Simulation summary

Formula, Symmetry, experiment, Theory, Remark, Formation energy from the elements [eV/atom]
HfTaSe4, P2/m, -, vdW-DF-cx, -, -1.07
MnPdSi, P-62m, -, DFT-LDA, -, -0.35
ordered InTe₀.₅Se₀.₅, C2/m, -, r2SCAN+D3(BJ), -, -0.52
Rb₂SeBr₃Cl₃, R3̄m, -, r2SCAN+rVV10, doubtful: it includes the strain energy of another functional's geometry, -1.32
zircon-type LuVO₄, -, -, DFT (PBEsol), -, -3.04
ordered Cd₀.₇₅Zn₀.₂₅Se, P4̄3m, -, MS2, doubtful: it includes the strain energy of another functional's geometry, -0.58
Rb2AgInBr3Cl3, Fmm2, -, PET-MAD-S 1.6 (machine-learned potential), -, -1.54
Hf₃Ti₃NiAl₂, Amm2, -, DFT (PBEsol), -, -0.29
GaP, R3̄m, GaP (F-43m): formation enthalpy -101 kJ/mol, PET-OMat-S (machine-learned potential), -, -0.29
RhCuAl₄, I422, -, DFT (PBE), doubtful, -0.42
TiAu₄, I4/m, -, r2SCAN+rVV10, doubtful: it includes the strain energy of another functional's geometry, -0.31
Rb₂ScTlCl₆, Fm3̄m, -, PET-OMat-S+D3(BJ) (machine-learned potential), -, -2.11
t-Na₃PS₄, -, -, PET-OMat-S+D3(BJ) (machine-learned potential), -, -1.03
Na₂In₃Sn₂Pb, Pmmm, -, DFT (PBE), -, -0.10
Sc₂Al₃InN₆, C2/m, -, SCAN, doubtful: it includes the strain energy of another functional's geometry, -1.24
HfTaSi₄, C2/m, -, r2SCAN meta-GGA, -, -0.39